DFT results

1. cobalt at a Σ5 (001) twist grain boundary in face-centered cubic iridium, replacing Ir, 1.35 solute atoms per nm²: r2SCAN meta-GGA minimum Co–Ir separation 2.65 Å, Bader charge of the Co solute 0.58 e, Δδ<sub>n</sub> (normal expansion, relative to clean GB) -0.03 Å